DFT results

When hexagonal La₄CaSi₃O₁₃ (#173) is calculated with Meep, on r2SCAN with the gap of HSE06, the metalens zone efficiency at 365 nm is 42.3 %.

When triclinic Sb₂O₈STe (#2) is calculated with Meep, on r2SCAN with the gap of HSE06, the metalens zone efficiency at 365 nm is 62.3 %.

When monoclinic ScBiO₄ (#13) (gap: HSE06, wavelength: 365, pitch: 164, height: 292) is calculated with an index that was given by hand (remark: with an index that was given by hand), the metalens zone efficiency at 365 nm is 36.5 %, the thin-film refractive index (n) at λ = 365 nm is 2.75 and the 365 nm k value of the film is 0.22.

When Mg2Sn2AsP3 (C2) (gap: HSE06, wavelength: 365, pitch: 164, height: 292) is calculated with an index that was given by hand (remark: with an index that was given by hand), the metalens zone efficiency at 365 nm is 13.2 %, the thin-film refractive index (n) at λ = 365 nm is 3.50 and the 365 nm k value of the film is 0.70.

We ran Meep, on r2SCAN with the gap of HSE06 on La2Sn2O7 (P21/c) and found that its metalens zone efficiency at 365 nm is 60.9 %.

We ran Meep, on r2SCAN with the gap of HSE06 on carlfriesite (CaTe₃O₈) and found that its metalens zone efficiency at 365 nm is 76.9 %.

When cubic Zr₂Sc₂O₇ (#227) is calculated with Meep, on r2SCAN with the gap of HSE06, the metalens zone efficiency at 365 nm is 76.6 %.

We ran Meep, on r2SCAN+rVV10 with the gap of HSE06 on PbZrO4 (P2/c) and found that its metalens zone efficiency at 365 nm is 85.6 %.

When rhombohedral AlLu₃O₆ (#148) is calculated with Meep, on r2SCAN with the gap of HSE06, the metalens zone efficiency at 365 nm is 49.4 %.

When rhombohedral CsSbO₃ (#148) is calculated with Meep, on r2SCAN with the gap of HSE06, the metalens zone efficiency at 365 nm is 39 %.

When rhombohedral Mg₃TeO₆ (#148) is calculated with Meep, on r2SCAN with the gap of HSE06, the metalens zone efficiency at 365 nm is 35.8 %.

When rhombohedral HfCaN₂ (#166) is calculated with Meep, on r2SCAN with the gap of HSE06, the metalens zone efficiency at 365 nm is 13.4 %.

When SbSiTe3 (R-3) is calculated with Meep, on r2SCAN with the gap of HSE06, the metalens zone efficiency at 365 nm is 16.3 %.

We ran Meep, on r2SCAN with the gap of HSE06 on ScInO3 (R-3) and found that its metalens zone efficiency at 365 nm is 63 %.

We ran Meep, on r2SCAN with the gap of HSE06 on Ag2BeSiTe4 (I-4) and found that its metalens zone efficiency at 365 nm is 11.7 %.

When wurtzite GaP (P63mc) is calculated with Meep, on r2SCAN+rVV10 with the gap of HSE06, the metalens zone efficiency at 365 nm is 38 %.

When rhombohedral AlZnSbTe (#160) (gap: HSE06, wavelength: 365, pitch: 164, height: 292) is calculated with an index that was given by hand (remark: with an index that was given by hand), the metalens zone efficiency at 365 nm is 16.9 %, the thin-film refractive index (n) at λ = 365 nm is 4.16 and the 365 nm k value of the film is 0.41.

When rhombohedral ZrCaN₂ (#166) is calculated with Meep, on r2SCAN with the gap of HSE06, the metalens zone efficiency at 365 nm is 13 %.

We ran Meep, on r2SCAN with the gap of HSE06 on cubic pyrochlore Sc₂Ge₂O₇ and found that its metalens zone efficiency at 365 nm is 60.2 %.

When rhombohedral GaSc₃O₆ (#148) is calculated with Meep, on r2SCAN with the gap of HSE06, the metalens zone efficiency at 365 nm is 56.3 %.

We ran Meep, on r2SCAN with the gap of HSE06 on orthorhombic Ge₂ON₂ (#36) and found that its metalens zone efficiency at 365 nm is 51.5 %.

When rhombohedral Sr₆BiAlB₆O₁₈ (#148) is calculated with Meep, on r2SCAN with the gap of HSE06, the metalens zone efficiency at 365 nm is 39 %.

We ran Meep, on r2SCAN with the gap of HSE06 on LiTl3Mo2O8 (P63mc) and found that its metalens zone efficiency at 365 nm is 76 %.

When triclinic ZrCa₄N₄ (#2) is calculated with Meep, on r2SCAN with the gap of HSE06, the metalens zone efficiency at 365 nm is 24.5 %.

We ran Meep, on r2SCAN with the gap of HSE06 on Sc₂ZnO₄ spinel and found that its metalens zone efficiency at 365 nm is 57.9 %.

We ran Meep, on r2SCAN with the gap of HSE06 on KTaO3 (Pm-3m) and found that its metalens zone efficiency at 365 nm is 76.9 %.